Computed values

Formula & Case & Method & Shortest bond from adsorbate Ta to surface Cu [Å] \\
\hline
Ta(OMe)5 adsorbed on bare Cu(111) & adsorbed without dissociation, 0.67/nm² & rev-vdW-DF2 & 2.85 \\